Simulation summary

1. PCl3 on α-quartz SiO2(0001) with 9.7 geminal silanols per nm², molecular adsorption, coverage 0.70 nm⁻²: ωB97M-V//r2SCAN+rVV10 (remark: the same calculation in r2SCAN+rVV10 missed its lab check) adsorption energy (negative if bound) -0.38 eV
2. gas-phase reaction TiCpEt3 → TiCpHEt2 + C2H4: ωB97M-V//PBE0-D3(BJ) (remark: not checked against measurements) ΔH_298K for the reaction 120.4 kJ mol⁻¹, Gibbs free energy change of the reaction at 298 K and 1 bar 78 kJ mol⁻¹, Gibbs free energy change of the reaction at 500 K and 1 bar 47 kJ mol⁻¹, Gibbs free energy change of the reaction at 700 K and 1 bar 17 kJ mol⁻¹